Simulation summary

Al<sub>2</sub>Cu<sub>3</sub>AgNi (Cm); BEEF-vdW (remark: doubtful: it relaxed to a cell whose proportions differ from the given one's by over 8%); ΔE<sub>f</sub>: -0.18 eV per atom